- monoclinic C14H10 [P21, no. 4], pressure: 6 GPa: r2SCAN+D3(BJ) maximum first-shell bond length around carbon 1.439 angstrom, volumetric strain -20.37 %